First-principles data

Q: What does r2SCAN+D3(BJ) give for monoclinic In₂TeSe (space group Cm, No. 8)?
A: The computed band gap is 0.69 eV.

Task: estimate the DFT (LDA) result for a (100)-oriented tetragonal HfTiO₄ surface (space group P-42₁m, No. 113) (9.3 Å thick film).
Answer: surface energy 1.30 J/m²

Q: What does DFT-PBEsol give for HgIn (space group R-3m) (under +2.4% of biaxial strain in the (0001) plane)?
A: The density of states within about 0.4 eV of the Fermi level is 0.426 states/eV per atom.

Task: estimate the DFT (r2SCAN) result for a (010)-oriented hexagonal Ti₂SiGe surface (space group P-6m2, No. 187) (5.2 Å thick film).
Answer: work function 3.90 eV